Simulation summary

Task: estimate the DFT-r2SCAN result for the (010) surface of LiSrAs (Pnma) (4.5 Å film).
Answer: calculated bandgap energy 0.84 eV

Q: What does r²SCAN+rVV10 give for the (100) facet of orthorhombic Li2SnO3 (Cmc21, no. 36) (5.0 Å film)?
A: The E_vac − E_CBM is 3.52 eV.

Task: estimate the WC result for a neutral H_i center in tetragonal La3Si2N3O4 (I-4m2, no. 119) (48-atom cell).
Answer: calculated widest gap in the density of states around EF 0.950 eV and calculated gap between the highest occupied and lowest unoccupied levels 0.000 eV

Task: estimate the DFT-r2SCAN result for monoclinic NbCr2Se6 (C2/m, no. 12).
Answer: density of states N(E) averaged over approximately EF ± 0.4 eV 0.367 states/eV per atom, spin polarisation in the vicinity of the Fermi level 43.64 % and largest local spin magnetic moment μ_spin 2.854 μ_B